According to hybrid DFT (HSE06), Al3BAs3Sb (#156) (remark: doubtful: differences from other cells or methods may come from unequal k-meshes, smearings or other settings; without LO-TO splitting) has a highest Γ-point phonon frequency of 591 cm-1.
According to DFT-PBEsol, SrAuSi (#194) (remark: without LO-TO splitting) has a highest Γ-point phonon frequency of 300 cm-1.